LDA on r2SCAN+rVV10 geometries gives an isolated HfO2(111) slab of 5 cation planes constructed from the rhombohedral R3 phase (indexed on a 5.1 × 5.1 × 5.1 Å cell, in-plane lattice relaxed, with areas as cut, bare, faces named by its polarization as cut) (remark: not checked against measurements) a bulk energy difference ΔE, parent phase minus monoclinic (P21/c) phase of 182.9 meV per cation.
HSE06 on r2SCAN+rVV10 geometries predicts that a T-phase (P42/nmc) ZrO2 (110) film with 4 layers of metal ions and vacuum on both sides (clean slab with symmetry constraints, indexed to a 3.6 × 3.6 × 5.2 Å bulk cell) (remark: not checked against measurements) has a bulk energy difference ΔE, parent phase minus monoclinic (P21/c) phase of 95.3 meV per cation.
LDA on r2SCAN+rVV10 geometries gives a free-standing (001) film of 6 cation layers cut from polar orthorhombic (Pca21) Hf0.5Zr0.5O2 (polar axis c, Hf and Zr in alternate planes, with 1 HCl taken up on each face per 26 Å² cell, faces named by its polarization as cut) (remark: not checked against measurements) a bulk energy difference ΔE, parent phase minus monoclinic (P21/c) phase of 43.9 meV per cation.